DFT results

| Compound | Symmetry | Functional | Result | measured |
|---|---|---|---|---|
| CsCl-type MnRh | - | r2SCAN | density of states within about 0.2 eV of the Fermi level 0.835 states/eV per atom; mean Fermi velocity 4.005 10⁵ m/s; spin polarisation near the Fermi level 67.47 %; largest spin moment on one atom 3.720 μB | MnRh (tetragonal CuAu (L1_0) type, P4/mmm): ordered moment = 2.3 μB (for Mn, 77 K, neutron diffraction) |
| AsTaS₄ | Cmmm, No. 65 | PBE | density of states within about 0.2 eV of the Fermi level 0.226 states/eV per atom | - |